(101)-oriented α-cristobalite SiO2 with a single-silanol surface concentration of 4.9 × 10¹⁴ cm⁻², Mg atom (in C5H5MgO3; bonded to C, and to 4 O of the surface) of the adsorbed product of the step O-Mg(C5H5)* + O3 → O-Mg(C5H5O3)* (earlier: MgCp2 binds at O-H and loses Cp as CpH), areal coverage of 0.61 per square nanometer | PBEsol ΔSCF on r2SCAN+rVV10 geometries (remark: not checked against measurements; the product may have lower forms) | ΔEB(Mg 2p3/2) relative to Mg bonded to 10 C in gas-phase Cp2Mg: -0.78 eV